Formula & Symmetry & Theory & Result \\
\hline
monoclinic Na$_3$SbO$_4$ & P2/c & r²SCAN with spin–orbit coupling & valence spin splitting 0.00 meV; valence spin splitting coefficient α 0.00 eV Å; conduction spin splitting 0.00 meV; conduction spin splitting coefficient α 0.00 eV Å \\
orthorhombic La$_3$AsTe$_6$ & Cmc2$_1$ & r²SCAN with spin–orbit coupling & valence spin splitting 47 meV; valence spin splitting coefficient α 0.35 eV Å; conduction spin splitting 0.00 meV \\
rhombohedral Co$_3$MgBiO$_8$ & R-3m & r²SCAN with spin–orbit coupling & valence spin splitting 0.00 meV; valence spin splitting coefficient α 0.00 eV Å; conduction spin splitting 0.00 meV; conduction spin splitting coefficient α 0.00 eV Å \\
monoclinic Rb$_4$As$_2$O$_7$ & C2 & r²SCAN with spin–orbit coupling & valence spin splitting 0.00 meV; conduction spin splitting 0.00 meV \\
wurtzite-stannite Cu2CdGeS4 & Pmn21 & r²SCAN with spin–orbit coupling & valence spin splitting 1 meV; conduction spin splitting 0.00 meV \\
orthorhombic TlNa$_3$O$_2$ & Pnma & r²SCAN with spin–orbit coupling & valence spin splitting 0.00 meV; valence spin splitting coefficient α 0.00 eV Å; conduction spin splitting 0.00 meV; conduction spin splitting coefficient α 0.00 eV Å \\
orthorhombic SnHfNiS$_3$ & Cmcm & r²SCAN with spin–orbit coupling & valence spin splitting 0.00 meV; valence spin splitting coefficient α 0.00 eV Å; conduction spin splitting 0.00 meV; conduction spin splitting coefficient α 0.00 eV Å \\
orthorhombic KP$_4$N$_7$ & Pnma & r²SCAN with spin–orbit coupling & valence spin splitting 0.00 meV; valence spin splitting coefficient α 0.00 eV Å; conduction spin splitting 0.00 meV; conduction spin splitting coefficient α 0.00 eV Å \\